First-principles data

r²SCAN run on MnP-type chromium phosphide (space group Pnma, orthorhombic) finished: electronic DOS in a window of about ±0.2 eV centered on the Fermi energy = 0.734 states/eV per atom